Calculated properties

We ran r2SCAN on Zn_Ir (next to 1 Cr and 11 Ir) in CrIr₈ (I4/mmm, no. 139) (1 in every 24 substituted) and found that its substitutional energy is 0.4 eV.